## ordered Hf0.5Zr0.5O2 [P2_1/c]
HSE06 results
remark: without LO-TO splitting
highest zone-center phonon frequency: 795 cm-1

## Zn2SiTe4 [I-4]
r2SCAN results
electronic permittivity by r2SCAN: 8.90

## bartelkeite (PbFeGe3O7(OH)2·H2O)
r²SCAN+U results
free energy of adsorbed OH: 0.20 eV
overpotential of oxygen evolution: 1.09 V
free energy of the step from OH to O: 2.32 eV

## Cr5Se8 [C2/m]
r²SCAN+rVV10 results
density: 5.08 g/cm³
energy above competing phases: 28 meV/atom
cohesive energy: 3.88 eV/atom
states at Fermi level: 0.19 per eV per atom

## YMnIr [Imma]
r²SCAN+rVV10 results
surface energy of the lowest termination of the easiest face: 1.39 J/m²
work function of the lowest termination of the easiest face: 3.14 eV

## CuNiPdO4 [Imma]
r²SCAN+U results
remark: the magnetic order is undecided
net magnetic moment: 0.00 μB/atom

## CuZn2AlS4 [I-42m]
r2SCAN results
density: 3.83 g/cm³
energy above competing phases: 1 meV/atom
cohesive energy: 3.76 eV/atom

## BiInO4 [Cmmm]
HSE06 results
formation energy: -1.09 eV/atom

## pyrochlore Ca2Sb2O7
r2SCAN results
density: 5.23 g/cm³
energy above competing phases: 27 meV/atom
cohesive energy: 4.98 eV/atom

## Sc4Ge2C [I4/mmm]
PBEsol results
bulk modulus: 97 GPa

## PtGe64 [R-3m], interstitial Ni
r²SCAN, against HSE06's band edges results
defect's donor level, below the conduction-band bottom: 0.20 eV
defect's deepest level, from the nearer band edge: 0.15 eV

## HfPt2 [Cmcm]
r2SCAN results
elongation of the equilibrium shape: 1
flatness of the equilibrium shape: 1.21
share of the equilibrium shape on its main form of face: 31.8 %
mean surface energy of the equilibrium shape: 1.82 J/m²
formation energy of a 5 nm particle: -0.869 eV per atom
sphericity of the equilibrium shape: 0.95

## AuSc3O6 [P-1]
HSE06 results
calculated least direct gap: 3.67 eV

## B2 YCu
r2SCAN results
volume: 20.8 Å³/atom

## MgTe [Fm-3m]
HSE06 results
calculated band gap: 1.07 eV
experimental value: MgTe (phase not stated): band gap 3.5 eV (approximate value)

## LiGe3SbTe5 (11-20) surface [R3m]
r²SCAN+rVV10 results
surface energy: 0.48 J/m2

## LuScRu2 [Fm-3m]
PBEsol results
net magnetic moment: 0.00 μB/atom

## MoBe4Cd3Sn8P16 [I-4]
r²SCANh results
density: 4.48 g/cm³
energy above competing phases: 111 meV/atom

## Y15CoO16(O2)8 (120) surface [Cm]
r2SCAN results
remark: may be polar
surface energy: 1.02 J/m2

## HfNiSi2 [P4/nmm], (101) surface, no spin
r2SCAN results
surface energy: 1.90 J/m2

## Sc4N [C2/c], (24-1) surface
r²SCAN+rVV10 results
surface energy: 1.34 J/m2

## Ca3AgO4 [Pm-3m]
r2SCAN results
net magnetic moment: 0.00 μB/atom

## Mn3Ni [P6_3/mmc]
r2SCAN results
bulk modulus: 114 GPa

## Lu11Y12PdO24(O2)12 [Cm], (110) surface
r2SCAN results
surface energy: 1.10 J/m2

## CaSnN2 [Pna2_1]
HSE06 results
net magnetic moment: 0.00 μB/atom

## Cs2ZnSe2 [Ibam], neutral Se-site vacancy (VSe), selenium chemical potential at its upper limit
HSE06 results
formation energy: 3.70 eV

## Y4In2O [P21/m], (011) surface
r2SCAN results
work function: 3.54 eV

## Gd2Ni2Zn (010) surface [Immm]
r2SCAN results
work function: 3.72 eV

## Na2Ni3O5 (10-3) surface [P-1]
r²SCAN+U results
adsorption energy of H2O on a metal or metalloid ion: -0.75 eV
adsorption energy of NH3 on a metal or metalloid ion: -0.83 eV
adsorption energy of H2O on a metal or metalloid ion less that of NH3: 0.08 eV

## Ca3Al2N4 [P2_12_12_1]
r2SCAN results
formation energy: -1.34 eV/atom

## Bi2Ge3O9 [P63/m]
HSE06 results
formation energy: -1.54 eV/atom

## Tl2HfTe3 [P2_1/m]
r2SCAN results
density: 7.85 g/cm³
energy above competing phases: -5 meV/atom
cohesive energy: 3.58 eV/atom